Calculated properties

Within binary-encounter-Bethe (BEB) theory on G0W0 levels//ωB97X-D3(BJ), gaseous BiCl3 (name: bismuth trichloride) (remark: this method missed its lab check) is found to have a peak total electron-impact ionization cross section of 14.9 Å².

An iridium dopant on a gallium site ($\mathrm{Ir_{Ga}}$) in IGZO in P2/m, monoclinic (Ga and Zn ordered in rows, charge 0, spin 1, about Cs symmetry, nucleus: O with 1 Ga at 1.86 Å, 1 Zn at 1.99 Å and 1 Ir at 2.02 Å, 2.02 Å from the atom with the most spin, mean of 2 alike) was studied in HSE, where its principal ¹⁷O hyperfine value (smallest in size) equals -13.0 MHz, its principal ¹⁷O hyperfine value (middle in size) equals -25.5 MHz, its principal ¹⁷O hyperfine value (largest in size) equals -29.1 MHz and its core-polarization part of the isotropic ¹⁷O hyperfine coupling equals 6.38 MHz.

A C atom (in C2CoNO3; bonded to O and Co; one of 2 alike) of the adsorbed product of the step Co(CO)3(NO) → Co(CO)2(NO)* + CO on hydroxylated ($\bar{1}$11) surface of monoclinic HfO$_2$ with 2.3 terminal and 2.3 bridging OH groups per nm² (coverage 0.76 × 10¹⁴ cm⁻²) was studied in r2SCAN ΔSCF on r2SCAN+rVV10 geometries (remark: its lab check passed, but had no case like this; the product may have lower forms; less sure, as electrons probably drifted into a level that the hole pulls down), where its core-level C 1s binding energy (from the vacuum level of the adsorbate-free surface, calibrated to one measured line) equals 292.04 eV.

the dissociation of adsorbed Al(CH$_3$)$_3$ into adsorbed Al(CH$_3$)$_2$ and CH$_3$ on Al-terminated RuAl(100) with 5.6 preadsorbed Cl atoms per nm² (slab area 1.07 × 10⁻¹⁴ cm² per cell) was studied in harmonic transition-state theory on RPBE//rev-vdW-DF2 (remark: the search may have missed a lower arrangement of the layer), where its log10 of the forward rate constant in s⁻¹ (200 °C) equals 9.4, its log10 of the forward rate constant in s⁻¹ (300 °C) equals 10.2, its log10 of the forward rate constant in s⁻¹ (400 °C) equals 10.9, its log10 of the backward rate constant in s⁻¹ (300 °C, per site at unit coverages) equals 5.3 and its log10 of the reaction probability per collision from the gas (300 °C, if the layer doesn't block it) equals -10.8.

the protonolysis reaction RuCl4 + (CH3)2NNH2 → Ru(CH3N(CH3)NH)Cl3 + HCl in the gas phase was studied in ωB97M-V//ωB97X-D3(BJ), where its Eckart tunneling factor at the highest transition state (100 °C) equals 1, its Eckart tunneling factor at the highest transition state (200 °C) equals 1, its Eckart tunneling factor at the highest transition state (300 °C) equals 1 and its Eckart tunneling factor at the highest transition state (400 °C) equals 1.

Within PBEsol on r2SCAN geometries, an additional antimony atom in the amorphous TaC matrix (relaxed from the largest voids, site-averaged) (remark: the same calculation in r2SCAN missed its lab check; a learned potential made the glass; the glass settled further at some sites; some hops end in hardly any well; single hops understate the barrier to diffusion) is found to have a barrier of the easiest single hop of 2.33 eV and a solution energy at the easiest hop's saddle (against bulk Sb) of 3.66 eV.

Ru/Rh(111) (single adatom, 3% biaxial compression) was studied in transition-state theory on r2SCAN+rVV10 with PBEsol's prefactor (remark: not checked against measurements; the slab's magnetism may be an artefact), where its rate per path of hopping in the easiest direction (25 °C) equals 1.9e+10 s⁻¹ and its rate per path of hopping in the easiest direction (100 °C) equals 4.8e+10 s⁻¹.

Within r²SCAN, the zinc-hydrogen pair ($\mathrm{Zn_{Ga}}$–$\mathrm{H_{i}}$) in zinc-blende gallium phosphide (in the q = 0 charge state) is found to have a Bader charge of P (one atom 2.4 Å from the defect's centre) of -0.07 e, a Bader charge of P (mean over 3 atoms 2.6 Å from the defect's centre) of -0.81 e, a Bader charge of Ga (mean over 3 atoms 3.7 Å from the defect's centre) of 0.80 e, a Bader charge of Ga (mean over 4 atoms 3.9 Å from the defect's centre) of 0.80 e and a Bader charge of Ga (mean over 3 atoms 4.2 Å from the defect's centre) of 0.79 e.

A platinum dopant on a magnesium site ($\mathrm{Pt_{Mg}}$) in ordered Mg$_{0.125}$Zn$_{0.875}$Se in F$\bar{4}$3m, cubic (alloy with an ordered atomic arrangement) was studied in HSE, where its distance from the Pt atom to its nearest neighbour, Se (charge -2) equals 2.44 Å and its displacement of the Pt atom from the lattice site (charge -2) equals 0.79 Å.

Within GGA-PBEsol, polar orthorhombic (Pca21) ZrO2 with Ti on 12.5% of the cation sites (clamped to the polar phase's (001) plane at 0% biaxial strain, in its own lowest orientation, one quasi-random Zr28Ti4O64 cell) (remark: not checked against measurements) is found to have a shortest edge of the pseudocubic cell of 5.007 Å, a middle edge of the pseudocubic cell of 5.044 Å and a longest edge of the pseudocubic cell of 5.241 Å.

Within r²SCAN, an O atom (bonded to 2 In, 1 Ga and 1 Zn; to 1 In, 1 Ga and 1 Zn without the defect; 2.87 Å from the defect) at an O vacancy (charge +2; the missing O was bonded to 3 In and 1 Zn; nearest metals In at 2.3 Å, In at 2.3 Å, In at 2.4 Å, Zn at 2.8 Å and Zn at 3.3 Å) in amorphous 2:1:3 indium-gallium-zinc oxide (remark: such values missed their lab check; a learned potential made the glass) is found to have a quadrupole coupling C_Q of ¹⁷O of -3.47 MHz and a field-gradient asymmetry η of 0.89.

The iron-tin pair ($\mathrm{Fe_{Ga}}$–$\mathrm{Sn_{Ga}}$) in hexagonal gallium nitride (charge +1, spin 5/2, about Cs symmetry, nucleus: Ga with 4 N at 1.94 to 1.95 Å, 3.17 Å from the atom with the most spin, mean of 2 alike) was studied in HSE (remark: the isotropic part lacks core polarization), where its principal ⁶⁹Ga hyperfine value (smallest in size) equals 4.29 MHz, its principal ⁶⁹Ga hyperfine value (middle in size) equals 5.08 MHz and its principal ⁶⁹Ga hyperfine value (largest in size) equals 7.59 MHz.

Within GGA-PBEsol, Mn3 on θ-TaN(0001) terminated by a full NH layer in place of the next N (most stable configuration found, no reaction with the surface) (remark: the same calculation in r2SCAN+rVV10 missed its lab check; rests on an intact structure that is metastable against reacting with the surface; an idealized termination) is found to have a binding energy per atom against isolated adatoms (positive if bound) of 0.12 eV, an energy to detach one atom as an isolated adatom of 0.43 eV and a binding energy per atom against free atoms (positive if bound) of 3.11 eV.

an isolated Mo adatom at the B-type step (triangular microfacet) on Re(0001) was studied in transition-state theory on r2SCAN+rVV10 (remark: this method missed its lab check on barriers), where its rate per path of hopping on the terrace (25 °C) equals 9.2e+06 s⁻¹, its rate per path of hopping on the terrace (100 °C) equals 1.1e+08 s⁻¹, its rate per path of hopping on the terrace (250 °C) equals 2e+09 s⁻¹ and its rate per path of hopping on the terrace (400 °C) equals 9.8e+09 s⁻¹.

The reaction Li(N2H4)* + F* → Li vacancy + LiF(N2H4)(g) at a top Li atom (originally bonded to 5 F) on LiF(100) (periodic surface cell, 1.18 nm² in area) was studied in RPBE//r2SCAN+rVV10 (remark: not checked against measurements), where its desorption energy of the etch product equals 2.42 eV.

An ordered monolayer of the sulfonic acid C10H5F17O3S (R-SO3H → RSO3* + H*, R = 1H,1H,2H,2H-perfluorodecyl, H* on a surface anion) on bare (10$\bar{1}$0)-oriented AlN surface (surface density 3.24 molecules per nm², 1 in each cell) was studied in BEEF-vdW on rev-vdW-DF2 geometries (remark: this kind of calculation missed its lab check; such changes were mostly too negative), where its change in work function on coating (the step in the vacuum level, with no band bending) equals 0.16 eV.